Simulation summary

At the r2SCAN level, chromium tantalum nitride (CrTaN2) (P63/mmc) shows a magnetization M of 0.00 Bohr magnetons per atom.
According to r2SCAN, nickel tin arsenide (Ni3Sn10As10) (P3m1) has a magnetization M of 0.00 Bohr magnetons per atom.
At the r2SCANh level, lithium magnesium cadmium arsenide (Li2MgCdAs2) (P-4m2) shows a magnetization M of 0.00 Bohr magnetons per atom.
At the r2SCAN level, Zr2Nb4Al4C9 (R-3m) shows a magnetization M of 0.00 Bohr magnetons per atom.
According to r2SCAN, ScCo2Ge (Fm-3m) has a magnetization M of 0.00 Bohr magnetons per atom.
According to r2SCAN+D4, HgI2 (mercuric iodide) (Cmc21) has a magnetization M of 0.00 Bohr magnetons per atom.
At the r2SCAN level, strontium aluminum thorium oxide (SrAl2ThO6) (I4/mmm) shows a magnetization M of 0.00 Bohr magnetons per atom.
According to r2SCAN+rVV10, Gd2PBr2 (P3m1) has a magnetization M of 0.10 Bohr magnetons per atom.
At the LAK level, Na5ZnSiP (Pmm2) shows a magnetization M of 0.00 Bohr magnetons per atom.
According to r2SCAN, Heusler Ru2FeSn has a magnetization M of 1.09 Bohr magnetons per atom. In the lab, Ru2FeSn (Fm-3m) shows a saturation moment per atom of 0.825 μB (Heusler, 77 K, in a field of 7 kOe).
At the r2SCAN+rVV10 level, Rb2Bi2(SeO3)3F2 (Cm) shows a magnetization M of 0.00 Bohr magnetons per atom.
At the r2SCAN level, manganese vanadium selenide (Mn2VSe3) (R3m) shows a magnetization M of 0.50 Bohr magnetons per atom.
According to r2SCAN, magnesium thorium sulfide (MgThS3) (Pnma) has a magnetization M of 0.00 Bohr magnetons per atom.
According to r2SCAN, lithium iron nitride (Li8Fe3N6) (Ibam) has a magnetization M of 0.00 Bohr magnetons per atom.
According to r2SCAN, ThAlSi (P-6m2) has a magnetization M of 0.00 Bohr magnetons per atom.
According to HSE06, La3Ti2O4N3 (I-4m2) has a magnetization M of 0.00 Bohr magnetons per atom.
According to r2SCAN, cesium potassium palladium phosphide (Cs4K3PdP2) (Cmcm) has a magnetization M of 0.00 Bohr magnetons per atom.
At the HSE06 level, LuAuO2 (R-3m) shows a magnetization M of 0.00 Bohr magnetons per atom.
At the r2SCAN level, ScTiBeSi2 (Cmcm) shows a magnetization M of 0.00 Bohr magnetons per atom.
According to r2SCAN, lithium copper silicide (LiCu5Si2) (R-3m) has a magnetization M of 0.00 Bohr magnetons per atom.
According to r2SCAN+U+rVV10, Mn(HF2)2 (I4/mcm) has a magnetization M of 0.00 Bohr magnetons per atom.
At the r2SCAN+rVV10 level, AlVO4 (aluminum vanadate) (I41md) shows a magnetization M of 0.00 Bohr magnetons per atom.
According to r2SCAN+rVV10, Hg2Ni3PdS6 (P-3m1) has a magnetization M of 0.00 Bohr magnetons per atom.
According to r2SCAN+rVV10, sodium silver carbide (NaAgC2) (P4/mmm) has a magnetization M of 0.00 Bohr magnetons per atom.